DFT results

ordered Ba0.5Ca0.5CdAg (P-3m1), constrained to the BaCaAu2Ag2 lattice / r2SCAN / average nearest-neighbor distance: 2.972 Å / average distance from the Cd site to its 10 nearest neighbors: 3.177 Å
ZrRhPt (P6_3/mmc) / r2SCAN / calculated bandgap: 0.00 eV